Computed values

| Formula | System | Theory | Remark | Nearest-neighbour distance from Pb [Å] |
|---|---|---|---|---|
| interstitial Pb in organosilicate glass (SiCOH) with CH2 making up a quarter of the inter-silicon bridges | total cell charge +1, mean over cells of the lowest-energy site | r²SCAN | this method missed its lab check; the glass is a bond-switching model | 2.55 |